Simulation summary

amorphous SiO2 surface at a coverage of 4.1 Si-CH3 groups per nm², F atom (in a molecule with no bond to the surface; bonded to C; one of 6 alike) of intact adsorbed hexafluoroacetylacetone (enol), coverage 0.69 per nm² by HSE06 ΔSCF on r2SCAN+rVV10 geometries (remark: not checked against measurements; one small patch, and a learned potential made the glass; at best metastable, as a reacted form is lower) → F 1s XPS chemical shift from F in the 1.34 Å F–C bond of gas-phase hexafluoroacetylacetone (Hhfac) -1.07 eV
a-InGaZnO4 at a low density of 4.75 g/cm³, In atom (bonded to 6 O; 2.76 Å from the defect) at interstitial H (charge -1; as a hydroxyl; nearest metals Zn at 2.3 Å, Ga at 2.3 Å, In at 2.6 Å, In at 2.8 Å and In at 2.8 Å) by r2SCAN meta-GGA (remark: not checked against measurements; a learned potential made the glass; it may ionize in a larger cell; metals trap two of the electrons, and in HSE06 such forms are almost never as stable as charge +1; includes a lasting rearrangement of the glass; without the cell's charged background, about 0.2 eV higher per unit of positive charge; with the core hole its sign may differ) → In 1s BE shift (initial state only) vs. mean In BE of the defect-free film -0.10 eV, initial-state ΔBE(In 1s) vs. the same atom without the defect -0.06 eV
Ru(0001) (clean surface), reaction Ru(EtCp)2 → C14H17Ru* + H* (by C-H scission; Ru(EtCp)2 = bis(ethylcyclopentadienyl)ruthenium) at a full inhibitor layer of acetylacetone (enol) (bound by Hacac → C5H7O2* + ½ H2; 2.5 per nm²), 1.57 nm² cell, gas at 10 Pa by transition-state theory on r2SCAN+rVV10 (remark: not checked against measurements; from a constrained structure, not a true saddle; the inhibitors move aside, over an unknown barrier; with estimated vibrations) → Arrhenius parameter Ea for the rate constant from the adsorbed state at 250 °C 0.65 eV, log10 of the prefactor of the reaction from the adsorbed state in s⁻¹ at 250 °C 12.8, lg(k/s⁻¹) for the reaction starting from the adsorbed state, 250 °C 6.6, base-10 logarithm of the reverse rate coefficient in s⁻¹ at 250 °C 7.7, log10 of the reaction probability at 250 °C -3.7